Simulation summary

1. KTlS$_{5}$ (potassium thallium sulfide) in Cm, no. 8: HSE06 calculated E$_{g}$ 2.33 eV